RbCsH2Cl4 (space group I422) by vdW-DF3-opt2 -> ΔHf -1.43 eV/atom
V3HfCo4 (space group Im-3m) by DFT-HSE06 -> bulk modulus 159 GPa
SiO2 (space group Ibam), -3.6% biaxial strain in the (010) plane by r²SCAN+D4 -> wavenumber of the lowest-lying optical phonon at the Brillouin zone centre (negative if imaginary) -86.00 cm-1, ⟨ε∞⟩ 2.446, long-wavelength index of refraction (isotropic average) 1.564; vs experiment: unstrained SiO2 (amorphous): electronic permittivity 2.098 (extrapolated from visible refractive index, refractive index dispersion); unstrained SiO2 (quartz, P3121): refractive index 1.553 (at 589.3 nm, 293 K)
Au2SrGeS2Se2 (space group C2) by DFT-PBEsol -> mean interatomic distance between gold and its 4 nearest neighbouring atoms 2.702 Å
Ga2AuSc3 (space group P4/mmm) by DFT-HSE06 -> computed bandgap 0.00 eV
Cd3Pt (space group C2/m) by MACE-MPA-0 (machine-learned potential) -> wavenumber of the lowest-lying optical phonon at the Brillouin zone centre (negative if imaginary) 40.17 cm-1
RhRuCaP2 (space group I-4m2) by HSE03 -> density of states N(E) averaged over approximately EF ± 0.2 eV 0.273 states/eV per atom
Sn3Se4Te2 (space group P-3m1) by DFT-HSE06 (remark: doubtful: it includes the strain energy of another functional's geometry) -> ΔHf -0.26 eV/atom
Ag2LaKI6 (space group R3) by DFT-PBEsol -> average volume per atom 37.4 Å³/atom
Ag3CeBi2 (space group P-3m1) by PET-OMat-S (machine-learned potential) (remark: without LO-TO splitting) -> maximum zone-center phonon frequency (no LO-TO splitting) 115 cm-1
RhFeF6 (space group R-3) by DFT (LDA) -> net spin moment 0.62 μ_B/atom
Al2In4PAs5 (space group P3m1) by Hartree-Fock -> computed Eg (direct) 6.797 eV